Simulation summary

Task: estimate the DFT-PBEsol result for CdZn2Se2Te in P3m1.
Answer: lowest ω_opt(Γ) (< 0 if imaginary) 29.51 cm-1, average lattice thermal conductivity at room temperature 3.896 W/m·K, basal-plane (⊥ c) lattice thermal conductivity at room temperature 4.222 W/m·K, lattice thermal conductivity parallel to c (300 K) 3.243 W/m·K and average lattice thermal conductivity of the isotopically pure crystal at room temperature 3.978 W/m·K

Q: What does DFT-r2SCAN give for ordered MgS0.8Te0.2 in I-4m2 (-2% biaxial strain in the (001) plane)?
A: The lowest ω_opt(Γ) (< 0 if imaginary) is 50.69 cm-1, the orientationally averaged electronic relative permittivity εr,∞ is 4.086, the mean long-wavelength refractive index is 2.021 and the signed birefringence (nε − nω) is 0.000.

Q: What does DFT-r2SCAN give for ordered InAs0.8Sb0.2 in R3m (at 1 GPa)?
A: The volume is 29.3 Å³/atom.

Q: What does DFT-HSE06 give for Sc2NiSb in Amm2?
A: The volume is 20.0 Å³/atom.

Task: estimate the DFT (LDA) result for Ni3Sn4 in C2/m (at 10 GPa).
Answer: computed Eg 0.00 eV
When Ni3Sn4 (C2/m) at ambient pressure is measured, the band gap is 0 eV (metallic, no gap).

Q: What does DFT (LDA) give for AlNbO4 in I-4m2 (started as Imm2)?
A: The computed Eg is 1.64 eV.

Task: estimate the AM05 result for Zr3CuZn2 in P4/mmm.
Answer: density of states N(E) averaged over approximately EF ± 0.2 eV 0.840 states/eV per atom

Q: What does DFT-HSE06 give for Rb2AuF in Cmcm?
A: The computed Eg is 0.59 eV.